Relaxed structures from a DFT study of C on Hf's site near the interface of monoclinic HfO2(001) on amorphous SiO2

They can include metastable forms and reference structures, such as a clean host or a free molecule. Learned potentials proposed many of the starting structures, and made any amorphous part.

A periodic cell (CHf49O178Si39, charge -2), relaxed in HSE06:
267
Lattice="11.4649 0 0 0.1224 11.5557 0 0 0 26.6217" pbc="T T T"
O 0.562 4.075 0.024
O 10.479 1.828 0.125
O 1.189 6.793 0.139
O 3.087 8.791 0.093
O 3.513 11.447 0.085
O 6.999 4.739 0.177
O 9.756 5.396 0.374
O 2.761 2.364 0.579
C 5.819 5.146 0.554
O 7.376 0.236 0.704
O 5.712 6.406 0.697
O 0.645 9.467 0.742
Hf 5.606 11.358 0.77
Hf 10.308 9.024 0.992
Hf 0.757 2.237 1.262
Hf 9.086 0.713 1.423
Hf 4.573 3.334 1.532
Hf 0.32 5.686 1.491
Hf 2.383 10.021 1.509
Hf 8.393 4.527 1.603
Hf 6.841 7.907 1.605
O 1.23 0.376 1.84
O 5.802 9.601 1.802
O 8.326 2.591 1.861
O 3.329 4.8 1.857
O 10.617 7.293 2.045
O 5.454 1.464 2.424
O 10.087 10.663 2.466
O 0.823 3.778 2.582
O 7.757 6.191 2.551
O 3.158 8.5 2.737
O 8.526 8.621 2.72
O 3.962 10.996 2.721
O 10.771 1.728 2.753
O 6.338 4.033 2.79
O 10.039 4.953 3.002
O 1.462 6.268 3.022
O 8.095 0.515 3.321
O 3.543 2.833 3.365
O 5.803 7.517 3.399
O 1.165 9.761 3.361
Hf 7.066 2.242 3.651
Hf 2.586 4.644 3.682
Hf 9.453 6.972 3.709
Hf 4.769 9.285 3.695
Hf 0.326 11.541 3.657
Hf 3.96 1.002 4.044
Hf 10.819 3.321 4.146
Hf 8.627 10.262 4.103
Hf 6.255 5.679 4.164
Hf 1.751 7.959 4.151
O 1.92 0.774 4.457
O 8.802 3.019 4.518
O 4.291 5.373 4.536
O 6.617 10.002 4.46
O 11.159 7.555 4.609
O 5.835 1.28 5.077
O 1.239 3.611 5.143
O 8.174 5.917 5.133
O 10.502 10.54 5.097
O 3.64 8.214 5.233
O 11.107 1.466 5.348
O 4.327 10.687 5.346
O 6.553 3.76 5.392
O 8.898 8.373 5.387
O 2.041 6.074 5.501
O 10.446 4.455 5.893
O 3.574 1.999 5.978
O 1.333 8.955 5.979
O 8.242 11.274 5.953
O 5.932 6.601 6.054
Hf 1.572 1.734 6.281
Hf 8.441 4.048 6.311
Hf 10.82 8.619 6.344
Hf 6.244 10.942 6.269
Hf 3.899 6.352 6.393
Hf 9.871 0.403 6.704
Hf 5.287 2.735 6.725
Hf 0.741 5.053 6.775
Hf 7.668 7.333 6.787
Hf 3.085 9.639 6.755
O 8.955 2.238 7.144
O 6.683 9.109 7.124
O 2.098 11.426 7.066
O 4.349 4.522 7.18
O 11.287 6.85 7.267
O 6.188 1.038 7.683
O 1.627 3.357 7.742
O 10.849 10.277 7.682
O 8.541 5.649 7.787
O 3.976 7.95 7.819
O 4.76 10.514 7.944
O 0.079 1.289 7.963
O 6.999 3.62 8
O 9.328 8.19 8.049
O 2.425 5.909 8.086
O 8.806 0.081 8.539
O 1.99 9.295 8.547
O 4.273 2.428 8.579
O 11.1 4.684 8.615
O 6.636 7.025 8.702
Hf 7.892 1.867 8.891
Hf 5.649 8.801 8.94
Hf 1.068 11.105 8.873
Hf 3.303 4.199 8.98
Hf 10.216 6.505 9.057
Hf 4.694 0.588 9.285
Hf 0.14 2.886 9.37
Hf 7.08 5.194 9.425
Hf 9.365 9.829 9.358
Hf 2.477 7.544 9.459
O 2.692 0.252 9.68
O 7.378 9.533 9.743
O 9.617 2.433 9.889
O 5.078 4.891 9.885
O 0.508 7.088 9.948
O 11.24 10.116 10.23
O 6.574 0.832 10.273
O 1.995 3.169 10.327
O 8.931 5.386 10.425
O 4.407 7.73 10.423
O 7.316 3.288 10.536
O 5.124 10.222 10.527
O 0.446 0.981 10.561
O 2.816 5.589 10.667
O 9.674 7.913 10.743
O 4.306 1.613 11.086
O 2.094 8.829 11.135
O 8.957 10.943 11.159
O 11.234 3.881 11.26
Hf 2.309 1.199 11.519
O 6.696 6.116 11.541
Hf 9.201 3.63 11.58
Hf 4.697 5.924 11.633
Hf 7.05 10.448 11.604
Hf 0.104 8.251 11.713
Hf 6.116 2.194 11.792
Hf 10.742 11.519 11.84
Hf 3.835 9.458 11.905
Hf 1.541 4.58 12.031
Hf 8.404 7.021 12.353
O 7.514 8.748 12.384
O 3.016 11.139 12.367
O 4.995 3.847 12.514
O 1.448 6.882 12.608
O 11.014 9.834 12.743
O 9.624 1.636 12.817
O 7.185 0.667 12.898
O 2.522 2.879 12.851
O 7.6 3.068 13.042
O 3.997 7.713 13.024
O 9.343 4.923 13.108
O 5.452 10.494 13.106
O 0.673 0.653 13.169
O 10.472 7.059 13.167
O 3.276 5.387 13.295
Si 3.975 3.087 13.543
O 4.766 1.588 13.61
Si 8.232 1.705 13.646
Si 2.711 6.88 13.604
O 0.467 4.768 13.664
Si 10.584 5.579 13.93
Si 5.027 0.048 14.239
O 1.611 9.832 14.291
O 8.071 6.914 14.351
Si 0.821 11.283 14.477
O 3.84 3.459 15.068
O 2.323 7.414 15.091
O 3.926 11.048 15.098
O 10.795 11.012 15.107
O 8.178 1.699 15.275
O 6.118 0.268 15.404
O 10.436 5.418 15.541
Si 1.631 8.806 15.551
O 8.989 9.08 15.574
O 1.513 0.422 15.723
Si 8.214 7.649 15.75
O 11.553 8.628 15.964
Si 10.371 9.747 16.033
Si 6.871 1.412 16.237
Si 2.896 11.145 16.316
O 5.983 2.772 16.44
O 6.75 7.917 16.357
Si 4.577 3.602 16.478
O 4.698 5.198 16.692
O 2.446 9.621 16.705
O 8.956 6.838 16.977
Si 10.226 5.848 17.075
O 10.256 10.264 17.543
O 3.415 0.356 17.574
O 3.541 3.009 17.554
O 11.527 6.627 17.64
O 4.56 7.75 17.602
O 7.195 0.805 17.701
Si 6.077 8.34 17.741
Si 4.148 6.197 17.851
O 6.324 9.921 17.893
O 2.566 6.089 18.062
O 10.037 4.631 18.173
Si 3.104 1.717 18.402
O 1.534 1.734 18.739
Si 7.044 11.108 18.724
Si 1.165 6.404 18.788
O 6.662 7.658 19.096
Si 10.086 10.583 19.1
O 4.923 5.665 19.159
O 10.775 0.378 19.432
O 8.486 10.722 19.372
O 4.025 1.752 19.709
Si 10.721 4.364 19.652
O 0.671 5.155 19.685
O 1.299 7.713 19.702
Si 0.407 1.468 19.876
Si 6.124 6.393 19.945
O 5.982 11.419 19.894
O 11.026 2.828 20.007
O 10.753 9.409 19.995
O 7.334 5.361 20.153
O 1.835 10.125 20.491
Si 0.73 8.93 20.58
Si 4.855 0.814 20.723
O 9.772 4.893 20.845
O 1.197 0.994 21.226
Si 8.287 5.055 21.43
O 5.461 6.822 21.36
O 3.702 0.009 21.557
O 5.864 1.724 21.577
Si 2.224 11.237 21.622
O 5.238 4.214 21.907
O 7.755 3.659 22.113
O 0.576 8.513 22.129
Si 6.262 3.056 22.388
O 8.2 6.351 22.406
Si 5.04 5.723 22.474
O 3.525 5.821 22.948
O 1.793 10.617 23.061
Si 0.886 9.305 23.525
O 6.03 5.91 23.733
Si 7.402 6.759 23.789
O 6.064 2.639 23.935
O 6.988 8.291 24.06
O 10.941 9.79 24.124
O 1.758 4.6 24.324
O 10.181 0.659 24.367
O 11.179 3.014 24.429
Si 3.193 5.295 24.456
O 8.354 10.352 24.472
O 1.618 8.352 24.563
O 3.591 1.665 24.686
O 10.862 5.605 24.695
Si 9.857 10.721 24.861
Si 4.854 2.676 25.001
O 4.238 4.17 24.962
O 8.328 6.197 24.957
Si 0.361 4.37 25.052
Si 11.092 1.635 25.234
Si 7.195 9.456 25.216
O 3.311 6.558 25.401
Si 9.768 6.341 25.639
O 5.94 10.367 25.636
O 1.156 1.154 25.676
Si 2.265 7.689 25.929
Si 2.785 1.21 26.022
O 10.114 7.842 25.99
O 5.307 2.224 26.48
O 9.902 10.769 26.481
O 7.687 8.699 26.588

A periodic cell (CHf49O178Si39, charge +2), relaxed in HSE06:
267
Lattice="11.4649 0 0 0.1224 11.5557 0 0 0 26.6217" pbc="T T T"
O 3.458 11.335 0.036
O 10.522 1.863 0.105
O 0.533 4.082 0.106
O 7.933 8.794 0.068
O 6.37 4.042 0.241
O 1.168 6.65 0.163
C 4.467 6.047 0.321
O 2.823 2.313 0.507
O 9.687 5.339 0.52
O 5.459 6.793 0.542
O 3.1 8.541 0.479
O 7.503 0.225 0.627
O 0.71 9.263 0.582
Hf 5.755 11.364 0.572
Hf 10.026 8.998 0.983
O 4.068 5.154 1.121
Hf 0.795 2.287 1.239
Hf 4.87 3.142 1.309
Hf 7.894 4.447 1.266
Hf 9.178 0.765 1.422
Hf 2.363 10.294 1.549
Hf 0.186 5.612 1.612
Hf 6.802 7.945 1.611
O 1.142 0.377 1.8
O 5.819 9.676 1.786
O 8.371 2.647 1.851
O 3.117 8.364 1.935
O 10.697 7.394 2.068
O 5.475 1.445 2.322
O 7.71 6.169 2.418
O 10.15 10.653 2.447
O 0.918 3.787 2.589
O 8.536 8.638 2.651
O 10.808 1.757 2.755
O 6.326 3.993 2.78
O 3.861 10.986 2.779
O 1.675 6.199 2.926
O 3.574 3.018 3.075
O 10.259 5.099 3.191
O 8.142 0.533 3.275
O 5.777 7.556 3.332
O 1.323 9.783 3.324
Hf 0.188 0.031 3.714
Hf 7.153 2.27 3.688
Hf 9.434 6.948 3.702
Hf 4.882 9.403 3.695
Hf 2.5 4.607 3.872
Hf 3.945 1.158 3.98
Hf 6.258 5.677 4.14
Hf 1.598 7.918 4.137
Hf 8.662 10.286 4.107
Hf 10.795 3.364 4.178
O 1.929 0.875 4.367
O 4.274 5.372 4.443
O 6.63 10.012 4.421
O 8.826 3.022 4.531
O 11.147 7.501 4.629
O 3.536 8.296 4.888
O 5.818 1.338 4.997
O 8.164 5.936 5.081
O 10.531 10.55 5.067
O 1.236 3.649 5.154
O 11.143 1.465 5.347
O 8.908 8.395 5.339
O 4.371 10.74 5.316
O 6.572 3.805 5.365
O 2.031 6.073 5.468
O 3.558 2.156 5.812
O 1.308 8.912 5.938
O 8.249 11.305 5.891
O 10.448 4.414 5.954
O 5.906 6.657 5.951
Hf 1.571 1.752 6.312
Hf 6.241 10.98 6.297
Hf 8.437 4.069 6.367
Hf 3.905 6.355 6.364
Hf 10.781 8.621 6.393
Hf 9.863 0.426 6.741
Hf 5.293 2.78 6.715
Hf 3.064 9.671 6.676
Hf 7.643 7.359 6.785
Hf 0.709 5.082 6.86
O 2.109 11.45 6.996
O 8.945 2.25 7.135
O 4.359 4.572 7.14
O 6.69 9.148 7.076
O 11.284 6.875 7.282
O 6.17 1.063 7.626
O 3.975 7.993 7.632
O 1.612 3.359 7.723
O 10.843 10.278 7.656
O 8.526 5.67 7.758
O 4.745 10.534 7.899
O 0.081 1.282 7.952
O 6.983 3.63 7.982
O 9.301 8.201 8.018
O 2.427 5.922 8.054
O 8.779 0.084 8.505
O 4.223 2.434 8.489
O 2.008 9.32 8.479
O 11.109 4.711 8.637
O 6.594 7.033 8.623
Hf 7.881 1.885 8.916
Hf 5.621 8.827 8.919
Hf 1.065 11.109 8.888
Hf 3.292 4.221 8.992
Hf 10.185 6.529 9.104
Hf 4.661 0.609 9.277
Hf 0.125 2.889 9.404
Hf 9.34 9.835 9.384
Hf 7.061 5.223 9.452
Hf 2.436 7.571 9.453
O 2.669 0.28 9.646
O 7.346 9.528 9.718
O 9.604 2.436 9.873
O 5.066 4.885 9.856
O 0.492 7.098 9.943
O 6.55 0.858 10.234
O 11.231 10.151 10.204
O 1.995 3.194 10.309
O 4.378 7.755 10.319
O 8.932 5.385 10.395
O 7.309 3.305 10.524
O 5.099 10.246 10.489
O 0.44 1.003 10.56
O 2.809 5.613 10.639
O 9.662 7.938 10.715
O 4.282 1.641 11.041
O 2.075 8.839 11.096
O 8.935 10.959 11.126
O 11.223 3.865 11.259
Hf 2.293 1.227 11.538
O 6.686 6.138 11.489
Hf 9.187 3.631 11.606
Hf 4.678 5.918 11.63
Hf 7.027 10.465 11.601
Hf 0.088 8.256 11.735
Hf 6.095 2.206 11.792
Hf 3.826 9.477 11.883
Hf 10.726 11.541 11.851
Hf 1.529 4.6 12.046
O 2.98 11.142 12.317
Hf 8.376 7.044 12.42
O 7.495 8.772 12.377
O 4.982 3.868 12.475
O 1.445 6.884 12.593
O 10.955 9.836 12.717
O 9.599 1.66 12.787
O 7.175 0.68 12.864
O 2.521 2.898 12.857
O 4.002 7.686 12.937
O 7.579 3.077 13.032
O 9.323 4.939 13.108
O 5.424 10.527 13.063
O 0.641 0.631 13.18
O 10.454 7.063 13.153
O 3.268 5.383 13.264
O 4.753 1.61 13.58
Si 8.214 1.712 13.644
Si 3.98 3.125 13.551
O 0.442 4.777 13.646
Si 2.719 6.881 13.583
Si 10.565 5.588 13.95
Si 5.016 0.065 14.232
O 1.589 9.81 14.261
O 8.069 6.939 14.383
Si 0.8 11.26 14.5
O 3.922 3.543 15.06
O 2.369 7.41 15.063
O 3.906 11.047 15.054
O 10.791 10.955 15.148
O 8.179 1.691 15.259
O 6.117 0.272 15.379
Si 1.635 8.78 15.529
O 10.448 5.428 15.553
O 1.511 0.405 15.718
O 8.983 9.053 15.676
Si 8.213 7.618 15.827
O 0.096 8.549 15.918
Si 10.399 9.683 16.09
Si 6.886 1.389 16.245
Si 2.897 11.122 16.298
O 6.741 7.828 16.426
O 5.993 2.737 16.473
Si 4.604 3.591 16.513
O 2.448 9.597 16.674
O 4.758 5.164 16.824
O 8.96 6.78 17.022
Si 10.248 5.814 17.11
O 3.507 2.963 17.506
O 3.43 0.314 17.552
O 10.4 10.13 17.627
O 7.254 0.756 17.682
O 0.073 6.603 17.689
O 4.556 7.732 17.671
Si 6.07 8.322 17.791
Si 4.165 6.178 17.946
O 6.353 9.899 17.863
O 2.58 6.052 18.111
O 10.069 4.578 18.187
Si 3.099 1.675 18.369
O 1.539 1.669 18.742
Si 7.101 11.059 18.703
Si 1.178 6.359 18.834
O 6.638 7.708 19.196
Si 10.143 10.499 19.165
O 4.912 5.706 19.302
O 8.532 10.642 19.357
O 10.805 0.308 19.492
O 4.041 1.712 19.662
Si 10.75 4.301 19.663
O 0.694 5.095 19.716
O 1.313 7.642 19.791
Si 0.432 1.413 19.895
O 6.038 11.378 19.875
O 11.046 2.769 20.039
Si 6.122 6.449 20.054
O 10.792 9.368 20.148
O 7.352 5.449 20.299
O 1.894 10.062 20.562
Si 4.892 0.78 20.652
Si 0.788 8.871 20.667
O 9.802 4.837 20.865
O 1.247 0.955 21.249
O 5.886 1.742 21.475
Si 8.348 5.017 21.488
O 5.489 6.839 21.514
Si 2.301 11.22 21.627
O 3.895 11.548 21.55
O 5.201 4.202 22.029
O 7.76 3.625 22.13
Si 6.272 3.018 22.337
O 0.738 8.457 22.254
Si 5.09 5.716 22.59
O 8.361 6.204 22.621
O 1.923 10.625 23.118
O 3.634 5.887 23.251
Si 1.024 9.338 23.578
O 6.096 2.471 23.869
O 6.095 5.814 23.855
Si 7.483 6.61 23.921
O 7.171 8.169 24.174
O 11.07 9.8 24.186
O 10.212 0.688 24.353
O 11.362 3.018 24.433
O 8.475 10.328 24.485
O 3.547 1.489 24.567
O 1.832 4.79 24.585
Si 3.36 5.17 24.659
O 10.787 5.522 24.763
O 1.734 8.498 24.81
Si 4.871 2.41 24.871
Si 9.971 10.741 24.856
O 4.253 3.895 25.056
Si 0.396 4.394 25.123
Si 11.142 1.644 25.211
Si 7.375 9.391 25.217
O 8.23 6.067 25.253
O 6.049 10.22 25.599
O 1.159 1.085 25.694
Si 9.748 6.239 25.762
O 3.821 6.259 25.828
Si 2.785 1.135 25.955
O 10.183 7.747 26.03
O 5.272 1.776 26.33
Si 1.541 8.126 26.371
O 10.049 10.769 26.489

A periodic cell (CHf49O178Si39, charge -3, net moment 1 μB), relaxed in HSE06:
267
Lattice="11.4649 0 0 0.1224 11.5557 0 0 0 26.6217" pbc="T T T"
O 0.478 4.074 0.044
O 10.47 1.794 0.121
O 1.143 6.745 0.147
O 3.071 8.735 0.1
O 3.473 11.41 0.051
O 6.285 4.143 0.322
O 2.796 2.389 0.513
O 9.585 5.338 0.454
O 7.406 0.257 0.625
Hf 5.641 11.37 0.614
O 0.673 9.49 0.706
Hf 10.35 9.045 1.019
O 5.274 6.738 1.094
Hf 0.772 2.235 1.245
Hf 7.862 4.464 1.31
Hf 9.088 0.748 1.42
Hf 4.825 3.159 1.402
Hf 0.235 5.659 1.549
Hf 2.414 10.023 1.501
Hf 6.856 8.032 1.679
O 1.246 0.389 1.822
O 8.357 2.646 1.847
O 3.953 5.101 1.764
O 5.79 9.709 1.799
C 4.936 5.952 2.02
O 10.664 7.326 2.05
O 5.5 1.474 2.341
O 7.742 6.19 2.431
O 10.127 10.71 2.449
O 0.951 3.798 2.531
O 3.21 8.525 2.748
O 8.582 8.675 2.696
O 10.815 1.781 2.751
O 6.362 3.956 2.843
O 3.907 11.06 2.755
O 1.627 6.235 2.933
O 3.542 2.917 3.161
O 10.271 5.085 3.173
O 8.136 0.548 3.296
O 1.184 9.778 3.339
O 6.005 7.75 3.58
Hf 0.224 0.016 3.655
Hf 7.155 2.276 3.727
Hf 9.459 6.95 3.701
Hf 4.782 9.388 3.735
Hf 2.557 4.637 3.776
Hf 3.944 1.096 4.002
Hf 10.833 3.383 4.141
Hf 6.174 5.754 4.053
Hf 1.771 7.975 4.139
Hf 8.651 10.293 4.113
O 1.933 0.84 4.435
O 6.633 10.156 4.433
O 8.856 3.033 4.531
O 4.257 5.341 4.574
O 11.178 7.577 4.587
O 5.818 1.332 5.036
O 1.276 3.67 5.113
O 8.183 5.944 5.094
O 10.522 10.585 5.084
O 3.646 8.253 5.23
O 11.147 1.497 5.364
O 6.589 3.764 5.392
O 8.91 8.416 5.368
O 4.33 10.748 5.357
O 2.041 6.098 5.475
O 3.568 2.122 5.89
O 10.475 4.425 5.952
O 5.914 6.612 6.034
O 1.344 8.988 5.953
O 8.263 11.323 5.951
Hf 1.581 1.761 6.296
Hf 8.439 4.089 6.33
Hf 10.823 8.653 6.332
Hf 6.256 10.997 6.275
Hf 3.91 6.385 6.41
Hf 9.88 0.461 6.721
Hf 5.299 2.787 6.716
Hf 7.647 7.36 6.745
Hf 0.731 5.106 6.804
Hf 3.092 9.673 6.757
O 8.934 2.263 7.136
O 6.675 9.149 7.082
O 2.119 11.473 7.059
O 4.356 4.561 7.184
O 11.291 6.894 7.257
O 6.182 1.084 7.659
O 1.619 3.394 7.723
O 10.859 10.309 7.671
O 8.548 5.69 7.764
O 3.974 7.987 7.813
O 4.765 10.544 7.942
O 0.091 1.318 7.972
O 6.995 3.659 7.987
O 9.326 8.228 8.032
O 2.427 5.945 8.075
O 4.241 2.449 8.542
O 1.987 9.328 8.534
O 8.826 0.125 8.555
O 11.138 4.754 8.64
O 6.63 7.072 8.658
Hf 7.882 1.905 8.935
Hf 5.654 8.834 8.932
Hf 1.063 11.136 8.881
Hf 3.306 4.232 8.98
Hf 10.197 6.55 9.07
Hf 4.698 0.628 9.284
Hf 0.146 2.933 9.379
Hf 7.087 5.239 9.416
Hf 9.372 9.861 9.353
Hf 2.473 7.577 9.463
O 2.693 0.263 9.675
O 7.387 9.558 9.725
O 9.624 2.548 9.799
O 5.051 4.963 9.848
O 0.502 7.136 9.939
O 6.568 0.814 10.243
O 11.249 10.145 10.229
O 2.019 3.184 10.318
O 8.924 5.461 10.427
O 4.397 7.761 10.412
O 7.221 3.432 10.504
O 5.132 10.233 10.528
O 0.445 1.009 10.57
O 2.788 5.615 10.664
O 9.68 7.955 10.737
O 4.328 1.621 11.075
O 2.092 8.847 11.135
O 8.97 10.954 11.159
O 11.24 3.853 11.27
Hf 2.339 1.212 11.507
O 6.674 6.157 11.522
Hf 9.129 3.546 11.569
Hf 4.69 5.925 11.624
Hf 7.062 10.451 11.607
Hf 0.105 8.267 11.716
Hf 6.205 2.196 11.789
Hf 3.846 9.465 11.899
Hf 10.747 11.542 11.853
Hf 1.528 4.571 12.026
Hf 8.412 6.998 12.316
O 7.532 8.745 12.365
O 3.017 11.144 12.359
O 5.019 3.872 12.492
O 1.436 6.901 12.614
O 2.544 2.88 12.846
O 11.023 9.851 12.75
O 7.213 0.616 12.949
O 9.651 1.631 12.879
O 3.991 7.719 13.021
O 7.571 3.066 13.15
O 9.31 4.922 13.072
O 5.452 10.478 13.11
O 0.678 0.649 13.192
O 10.462 7.053 13.161
O 3.267 5.39 13.288
Si 4.014 3.087 13.508
O 4.798 1.589 13.596
Si 2.707 6.88 13.595
Si 8.238 1.685 13.673
O 0.456 4.769 13.661
Si 10.551 5.553 13.897
Si 5.04 0.054 14.224
O 8.056 6.9 14.336
O 1.607 9.815 14.298
Si 0.807 11.262 14.482
O 3.88 3.459 15.04
O 2.328 7.395 15.095
O 10.786 10.984 15.126
O 3.913 11.078 15.071
O 8.191 1.657 15.312
O 6.101 0.247 15.427
O 10.397 5.369 15.518
Si 1.638 8.785 15.552
O 8.988 9.042 15.588
O 1.49 0.389 15.747
Si 8.209 7.61 15.738
O 0.1 8.611 15.991
Si 10.368 9.714 16.041
Si 6.873 1.385 16.247
Si 2.898 11.126 16.298
O 6.75 7.859 16.376
O 5.985 2.745 16.47
Si 4.58 3.572 16.465
O 4.702 5.164 16.716
O 2.477 9.595 16.694
Si 10.212 5.798 17.049
O 8.953 6.802 16.974
O 3.519 2.974 17.523
O 3.41 0.322 17.573
O 11.53 6.558 17.608
O 4.556 7.713 17.621
O 10.235 10.219 17.558
O 7.187 0.776 17.72
Si 6.074 8.301 17.749
Si 4.147 6.159 17.867
O 6.33 9.882 17.881
O 2.566 6.048 18.087
O 10.018 4.595 18.172
Si 3.091 1.688 18.381
O 1.523 1.703 18.738
Si 7.032 11.07 18.72
Si 1.149 6.362 18.775
O 6.638 7.646 19.133
Si 10.065 10.549 19.109
O 4.921 5.636 19.182
O 10.76 0.343 19.432
O 8.467 10.691 19.39
Si 10.701 4.328 19.648
O 4.011 1.725 19.693
O 0.649 5.123 19.687
O 1.259 7.679 19.683
Si 0.395 1.433 19.87
O 5.95 11.359 19.88
O 11.013 2.792 20.005
Si 6.103 6.38 19.98
O 10.725 9.38 20.019
O 7.329 5.373 20.211
O 1.813 10.083 20.486
Si 0.707 8.889 20.58
Si 4.828 0.766 20.695
O 9.758 4.846 20.855
O 1.178 0.954 21.224
O 5.417 6.786 21.394
O 5.848 1.671 21.545
Si 8.283 5 21.465
O 3.802 11.525 21.539
Si 2.203 11.194 21.618
O 5.219 4.168 21.868
O 7.736 3.586 22.095
O 0.572 8.461 22.128
Si 6.234 3.004 22.349
Si 4.994 5.656 22.48
O 8.218 6.231 22.522
O 3.483 5.709 22.97
O 1.784 10.566 23.056
Si 0.885 9.249 23.529
O 5.974 5.818 23.747
Si 7.345 6.659 23.85
O 6.011 2.591 23.893
O 6.961 8.213 24.013
O 10.943 9.736 24.131
O 10.173 0.611 24.359
O 11.117 2.997 24.439
O 1.664 4.611 24.352
O 8.36 10.268 24.429
Si 3.14 5.22 24.492
O 3.494 1.594 24.583
O 1.616 8.291 24.561
O 10.716 5.573 24.752
Si 4.779 2.563 24.925
Si 9.849 10.669 24.854
O 4.15 4.052 25.005
Si 0.265 4.367 25.077
O 8.161 6.116 25.118
Si 7.167 9.398 25.148
Si 11.063 1.606 25.23
O 3.284 6.488 25.423
O 5.932 10.363 25.509
O 1.132 1.154 25.676
Si 9.647 6.296 25.747
Si 2.766 1.187 25.991
Si 2.236 7.631 25.951
O 10.005 7.805 26.054
O 5.218 1.897 26.344
O 7.558 8.644 26.539
O 9.872 10.73 26.467
